formula & space group & case & method & remark & result \\
\hline
PdNi2InSb & P3m1 & (11-20) surface, 8.4 Å film & HSE06 & - & near-Fermi-level density of states (DOS, window half-width ≈ 0.2 eV) 0.364 states/eV per atom \\
orthorhombic Sn₂PdLa & Cmcm, orthorhombic & (1 0 0) face, 4.5 Å film & PBEsol & - & near-Fermi-level density of states (DOS, window half-width ≈ 0.2 eV) 0.902 states/eV per atom \\
rhombohedral Al₃CuNi₃ & R3m, rhombohedral & (112̄0) face, 6.7 Å film & r2SCAN & - & near-Fermi-level density of states (DOS, window half-width ≈ 0.2 eV) 0.987 states/eV per atom \\
orthorhombic AlNiRu & Cmcm, orthorhombic & - & PBEsol & - & near-Fermi-level density of states (DOS, window half-width ≈ 0.2 eV) 0.910 states/eV per atom \\
tetragonal Ru₂LaSi₂N & I4/mmm, tetragonal & (1 0 0) face, 8.1 Å film & HSE06 & doubtful & near-Fermi-level density of states (DOS, window half-width ≈ 0.2 eV) 0.353 states/eV per atom \\
tetragonal Nb₅S₂ & I4/mmm, tetragonal & (1 1 0) face, 9.5 Å film & SCAN+rVV10 & - & near-Fermi-level density of states (DOS, window half-width ≈ 0.2 eV) 0.707 states/eV per atom \\
monoclinic Au₄HfSc & C2/m, monoclinic & - & PBEsol & - & near-Fermi-level density of states (DOS, window half-width ≈ 0.2 eV) 0.199 states/eV per atom \\
tetragonal PdTaTiHf & P4mm, tetragonal & - & HISS & - & near-Fermi-level density of states (DOS, window half-width ≈ 0.2 eV) 0.649 states/eV per atom; Fermi velocity averaged over the Fermi surface 5.394 10⁵ m/s \\
La2AlSi & P21/m & - & OFR2 & - & near-Fermi-level density of states (DOS, window half-width ≈ 0.2 eV) 0.923 states/eV per atom \\
cubic HgPd & P2₁3, cubic & (0 0 1) face, 13.0 Å film & HSE12 & - & near-Fermi-level density of states (DOS, window half-width ≈ 0.2 eV) 0.200 states/eV per atom \\
orthorhombic Al₃PtRu₂ & Cmmm, orthorhombic & (0 1 0) face, 12.6 Å film & r²SCAN+D3(BJ) & - & near-Fermi-level density of states (DOS, window half-width ≈ 0.2 eV) 0.340 states/eV per atom \\
monoclinic AlCu₃Pt₄ & C2/m, monoclinic & (1 0 0) face, 5.9 Å film & HSE06 & - & near-Fermi-level density of states (DOS, window half-width ≈ 0.2 eV) 0.246 states/eV per atom \\
tetragonal Cu₂Y₂Mg & P4/mbm, tetragonal & (1 0 0) face, 7.6 Å film & SCAN+rVV10 & doubtful & near-Fermi-level density of states (DOS, window half-width ≈ 0.2 eV) 0.735 states/eV per atom \\
tetragonal AgAuZr₂ & P4mm, tetragonal & (1 1 0) face, 9.8 Å film & PBEsol & - & near-Fermi-level density of states (DOS, window half-width ≈ 0.2 eV) 0.792 states/eV per atom \\
rhombohedral Sb₃Te₂ & R3̄m, rhombohedral & - & LDA & - & near-Fermi-level density of states (DOS, window half-width ≈ 0.2 eV) 0.547 states/eV per atom \\
tetragonal CuFe₄Hf₅ & P4/mmm, tetragonal & (1 0 1) face, 12.1 Å film & r2SCAN & - & near-Fermi-level density of states (DOS, window half-width ≈ 0.2 eV) 0.579 states/eV per atom \\
Ti4NiAl7 & Immm & (001) surface, 6.0 Å film & HSEsol & - & near-Fermi-level density of states (DOS, window half-width ≈ 0.2 eV) 0.673 states/eV per atom \\
In₂Hf & - & (010)-oriented slab, about 14 Å thick & WC & - & near-Fermi-level density of states (DOS, window half-width ≈ 0.2 eV) 0.422 states/eV per atom \\
hexagonal GaPdSc & P6̄m2, hexagonal & - & PBEsol & - & near-Fermi-level density of states (DOS, window half-width ≈ 0.2 eV) 0.588 states/eV per atom; Fermi velocity averaged over the Fermi surface 4.422 10⁵ m/s; isotropic shear modulus μ (Hill approximation) 42.16 GPa; Hill-averaged Young's modulus 112.4 GPa; single-crystal elastic constant C11 219.1 GPa; single-crystal elastic constant C12 131.2 GPa \\
tetragonal AlGa₃Co₄ & P4/mmm, tetragonal & (1 1 0) face, 6.0 Å film & HISS & - & near-Fermi-level density of states (DOS, window half-width ≈ 0.2 eV) 0.268 states/eV per atom \\
Al₂FeMn & - & (110)-oriented slab, about 8 Å thick, with Ti for the outermost Al & r2SCAN & doubtful & near-Fermi-level density of states (DOS, window half-width ≈ 0.2 eV) 0.824 states/eV per atom; degree of spin polarisation around E_F -36.15 %; largest atomic spin magnetic moment 3.319 μB \\
tetragonal InZnAu₂Ba & I4̄m2, tetragonal & (1 0 0) face, 9.0 Å film & PBEsol & - & near-Fermi-level density of states (DOS, window half-width ≈ 0.2 eV) 0.482 states/eV per atom \\
tetragonal CuAgSb & P4/nmm, tetragonal & - & WC & - & near-Fermi-level density of states (DOS, window half-width ≈ 0.2 eV) 0.334 states/eV per atom \\
Sn₂Ag₂Ba₃ & - & (001)-oriented slab, about 8 Å thick (on the ordered crystal's own axes), with Pb for the outermost Sn & rev-vdW-DF2 & - & near-Fermi-level density of states (DOS, window half-width ≈ 0.2 eV) 1.001 states/eV per atom \\